At the r2SCAN level, crystalline Cu3Pd in contact with a-Al2O3, with 7 interfacial O atoms per nm² (remark: a learned potential made the glass) shows a work function of the parted electrode of 5.957 eV and a unrelaxed work of separation of 2.353 J/m².

At the r2SCAN level, crystalline Ta3TiN4 in contact with a-Al2O3, with 7 interfacial O atoms per nm² (remark: a learned potential made the glass) shows a work function of the parted electrode of 6.447 eV.

At the r2SCAN level, crystalline W3Ir in contact with a-ZrO2 (remark: a learned potential made the glass) shows a work function of the parted electrode of 4.319 eV and a unrelaxed work of separation of 3.852 J/m².

According to r2SCAN, crystalline IrNb on amorphous HfO2 with 7 O/nm² between them (remark: a learned potential made the glass) has a work function of the parted electrode of 5.116 eV and a unrelaxed work of separation of 3.390 J/m².

According to r2SCAN, CoNi in contact with a-ZrO2 (remark: a learned potential made the glass) has a work function of the parted electrode of 4.382 eV and a unrelaxed work of separation of 2.016 J/m².

According to r2SCAN, Pd3Ni in contact with a-HfSiO4 (remark: a learned potential made the glass) has a work function of the parted electrode of 4.861 eV and a unrelaxed work of separation of 1.001 J/m².

According to r2SCAN, CdV on amorphous Al2O3 (remark: a learned potential made the glass) has a work function of the parted electrode of 3.863 eV and a unrelaxed work of separation of 0.632 J/m².

According to r2SCAN, MoZn on amorphous HfO2 (remark: a learned potential made the glass) has a work function of the parted electrode of 4.017 eV and a unrelaxed work of separation of 1.348 J/m².

According to r2SCAN, Nb3Zn in contact with a-ZrO2 (remark: a learned potential made the glass) has a work function of the parted electrode of 3.893 eV and a unrelaxed work of separation of 2.270 J/m².

At the r2SCAN level, crystalline MoNbC2 in contact with a-HfO2, with 7 interfacial O atoms per nm² (remark: a learned potential made the glass) shows a work function of the parted electrode of 5.425 eV.

According to r2SCAN, Ag3Ta on amorphous HfO2 (remark: a learned potential made the glass) has a work function of the parted electrode of 3.998 eV and a unrelaxed work of separation of 0.816 J/m².

At the r2SCAN level, crystalline MoZrN2 on amorphous Al2O3 (remark: a learned potential made the glass) shows a work function of the parted electrode of 2.899 eV and a unrelaxed work of separation of 2.028 J/m².

At the r2SCAN level, crystalline HfMoC2 in contact with a-Al2O3, with 4.5 interfacial O atoms per nm² (remark: a learned potential made the glass) shows a work function of the parted electrode of 4.914 eV.

At the r2SCAN level, crystalline Be on amorphous ZrO2 (remark: a learned potential made the glass) shows a work function of the parted electrode of 4.784 eV and a unrelaxed work of separation of 2.165 J/m².

At the r2SCAN level, Tc3Ru in contact with a-Al2O3 (remark: a learned potential made the glass) shows a work function of the parted electrode of 4.247 eV and a unrelaxed work of separation of 1.902 J/m².

According to r2SCAN, crystalline PtW on amorphous ZrO2 (remark: a learned potential made the glass) has a work function of the parted electrode of 4.984 eV and a unrelaxed work of separation of 2.823 J/m².